DFT results

Calculations on a Zn atom (bonded to 5 O; to 4 O without the defect; 2.68 Å from the defect) at an O vacancy (charge +2; the missing O was bonded to 2 In and 2 Zn; nearest metals Zn at 2.2 Å, In at 2.5 Å, In at 2.6 Å, Zn at 2.7 Å and Zn at 3.1 Å) in amorphous oxide of In and Zn in the atomic ratio 1:2 with DFT (r2SCAN) (remark: such values missed their lab check; a learned potential made the glass) yield a ⁶⁷Zn quadrupole coupling C_Q (eQV_zz/h) of -22.3 MHz and an asymmetry parameter η of the electric field gradient tensor of 0.74.
Calculations on a free-standing (101) slab of monoclinic (P21/c) HfO2 with 8 cation layers (H2O uptake: 3 per 41 Å² per face) with r²SCAN+rVV10 (remark: not checked against measurements; sensitive to the arrangement of H; the k-mesh can miss a band edge) yield a depth of the bulk conduction band minimum below the mean vacuum level of the two faces of 1.52 eV.